1. TaMnCoAl (F-43m), +1.5% uniaxial strain along [110], other dimensions held: PW91 energy relative to the unstrained structure 3.226 meV/atom, uniaxial stress σ (positive in tension) 5.362 GPa
2. CaMg2Bi2 (P-3m1), +1% biaxial strain in the (0001) plane: PET-OMAD-S (machine-learned potential) energy relative to the unstrained structure 1.405 meV/atom, ⟨σ_∥⟩ (tension positive) 0.759 GPa
3. SiSn (Cm): r²SCAN mean Sn-site bond distance (CN = 4) 2.656 angstrom
4. TaNO (C2/m), +2.25% shear strain between [001] and [010]: PET-MAD-S 1.6 (machine-learned potential) energy relative to the unstrained structure 1.155 meV/atom, σ_shear 1.267 GPa